D019 YAl₃ | rev-vdW-DF2 | D(E) averaged from about 0.4 eV below to about 0.4 eV above EF: 0.330 states/eV per atom
Fr2RbLuF6 (Fm-3m), O substituting for F, 1 in 18 | r2SCAN+D3(BJ)-ATM | M_tot per cell: 1 μB | largest local spin magnetic moment μ_spin: 0.869 μB
ThOHCl (R3̄m), sheet, 2 layers | r²SCAN | harmonic mean of the directional hole effective masses: 4.371 m₀
Ti2Al5 (C2/m), (100) surface, 5.7 Å film | r²SCAN | mean NN distance: 2.713 Å | extent of the slab's atomic coordinates along the surface normal: 4.396 Å | shortest interatomic distance: 2.700 Å
GdFeSi (P4/nmm), neutral interstitial Fe (Feᵢ), 24-atom cell | PBEsol | D(E) averaged from about 0.4 eV below to about 0.4 eV above EF: 0.886 states/eV per atom | spin polarization P close to the Fermi level: -0.03 % | M_tot per cell: 57.78 μB | largest local spin magnetic moment μ_spin: 7.055 μB
MnFeAl₄ (P4/mmm) | SevenNet-l3i5 (machine-learned potential) | average volume per atom: 13.0 Å3/atom
ScInAl (P6̄m2), (112̄0) facet, 9.3 Å film | N12-SX (remark: doubtful) | D(E) averaged from about 0.2 eV below to about 0.2 eV above EF: 0.378 states/eV per atom
Ti₃Mo₅ (C2/m), (010) facet, 11.2 Å film | PBEsol | D(E) averaged from about 0.2 eV below to about 0.2 eV above EF: 1.096 states/eV per atom
tetragonal Mg₂TiO₄, Ga-for-Mg substitution (GaMg) (6-fold site), 1 in 8 | r²SCAN | M_tot per cell: 0.998 μB | largest local spin magnetic moment μ_spin: 0.287 μB
WRhNi₆ (I4/mmm), (100) facet, 5.5 Å film | r²SCAN (remark: doubtful) | electron work function: 4.85 eV
Ga₄Al₃As₇ (R3) | HISS+SOC | theoretical max. energy gap near EF: 2.350 eV | theoretical E_LUMO − E_HOMO: 2.350 eV
Zr4PtSi (P4/mcc), neutral Pt interstitial, 24-atom cell | r²SCAN | maximum displacement of a host atom from its unrelaxed position: 0.666 Å
SrScSb (P4/nmm) | optB86b-vdW | D(E) averaged from about 0.4 eV below to about 0.4 eV above EF: 1.170 states/eV per atom
InGaAl₄P₆ (P3m1) | HSEsol | theoretical max. energy gap near EF: 1.704 eV | theoretical E_LUMO − E_HOMO: 1.704 eV
Y₂Pt₉Ag (P4/mmm), neutral antisite Ag on the Pt sublattice (AgPt) (site 4 of 4), 24-atom cell | optB88-vdW | D(E) averaged from about 0.4 eV below to about 0.4 eV above EF: 0.719 states/eV per atom
CaPtP (P6̄m2) | r²SCAN | D(E) averaged from about 0.2 eV below to about 0.2 eV above EF: 0.377 states/eV per atom | average Fermi velocity: 7.309 10⁵ m/s
Cd₂HgSSe₂ (P3m1) | LDA | Hill shear modulus: 16.10 GPa | VRH-averaged elastic modulus E: 44.25 GPa | single-crystal elastic constant C11: 85.43 GPa | single-crystal elastic constant C12: 47.91 GPa | single-crystal elastic constant C13: 42.83 GPa | single-crystal elastic constant C33: 91.13 GPa
BaIn (Cmcm) | r²SCAN | D(E) averaged from about 0.2 eV below to about 0.2 eV above EF: 0.308 states/eV per atom
K₂SrSnBr₆ (R3), neutral interstitial K (Kᵢ), 30-atom cell | r2SCAN+D3(BJ) | M_tot per cell: 1 μB | largest local spin magnetic moment μ_spin: 0.394 μB
Ag₃PSe₄ (Pmn2₁), Pd-for-P substitution (PdP), 1 in 4 | HSE06 (remark: doubtful) | theoretical max. energy gap near EF: 0.439 eV
CoPd3Ni4 (Pm), neutral Pd vacancy (next to 7 Ni and 5 Pd), 32-atom cell | PBEsol | average outward relaxation of the first-neighbor shell around the defect: -0.054 Å | maximum displacement of a host atom from its unrelaxed position: 0.099 Å
Ba2CdTeO6 (Fm-3m), neutral Cd-on-Ba antisite, 30-atom cell, from the pure elements | r2SCAN+D3(BJ) (remark: doubtful: the cell's symmetry or starting geometry may have kept it from a lower structure) | formation enthalpy: 6.42 eV
Ti₂MoPd (Fm3̄m), neutral antisite Pd on the Ti sublattice (PdTi), 32-atom cell | r2SCAN+SOC | D(E) averaged from about 0.4 eV below to about 0.4 eV above EF: 0.647 states/eV per atom
Ta8Ni3Pt (P422) | PBEsol | longitudinal wave velocity of the polycrystalline aggregate: 4.793 km s⁻¹ | aggregate shear-wave velocity VS: 2.458 km s⁻¹ | ΘD (elastic): 327.0 K